DFT (r2SCAN) gives the (021) surface plane of AgMoO<sub>6</sub>As in P2<sub>1</sub>2<sub>1</sub>2<sub>1</sub> a surface energy of 0.43 J/m2.
DFT (r2SCAN) gives the (10-2) surface plane of SnS<sub>2</sub>O<sub>6</sub>F<sub>2</sub> in P2<sub>1</sub>/c a surface energy of 0.12 J/m2.
DFT (r2SCAN) predicts that the (010) surface plane of intermetallic Nb<sub>5</sub>In in Cmmm has a surface energy of 1.85 J/m2.
DFT (r2SCAN) predicts that the (01-12) surface of ScTi2N3 in P-3m1 has a surface energy of 1.46 J/m2.
DFT (r2SCAN) predicts that the (310) surface of tetragonal zircon BiVO4 in I41/amd has a surface energy of 0.46 J/m2.
DFT (r2SCAN) gives the (010) surface plane of Cd<sub>3</sub>Zr<sub>2</sub>O<sub>7</sub> (cadmium zirconium oxide) in Cmc2<sub>1</sub> a surface energy of 1.12 J/m2.
r2SCAN+rVV10 predicts that the (210) surface plane of CuSc<sub>2</sub>Se<sub>4</sub> (copper scandium selenide) in Fd-3m has a surface energy of 0.73 J/m2.
DFT (r2SCAN) gives the (110) surface of La12Ni6Zn in Im-3 (no spin) (remark: perhaps lowered by a distortion) a surface energy of 0.83 J/m2.
DFT (r2SCAN) predicts that the (100) surface plane of Sr in Fm-3m has a surface energy of 0.37 J/m2.
DFT (r2SCAN) predicts that the (101) surface of Sc3AgS in Pnma has a surface energy of 1.21 J/m2.
DFT (r2SCAN) gives the (10-11) surface plane of intermetallic Nb<sub>2</sub>Fe<sub>3</sub>Al in P6<sub>3</sub>/mmc a surface energy of 2.63 J/m2.
DFT (r2SCAN) predicts that the (100) surface plane of MgZnS<sub>2</sub> (magnesium zinc sulfide) in Pna2<sub>1</sub> has a surface energy of 0.56 J/m2.
DFT (r2SCAN) predicts that the (001) surface of Cu2BeSiTe4 in I-42m has a surface energy of 0.47 J/m2.
r2SCAN+rVV10 gives the (118) surface plane of TlBaAg<sub>2</sub>Te<sub>4</sub> (thallium barium silver telluride) in I4mm a surface energy of 0.47 J/m2.
DFT (r2SCAN) predicts that the (01-11) surface plane of SrGe<sub>2</sub> (strontium germanide) in P-3m1 has a surface energy of 0.60 J/m2.
r2SCAN+rVV10 predicts that the (100) surface plane of Sc<sub>3</sub>BO<sub>6</sub> in Pnma has a surface energy of 1.71 J/m2.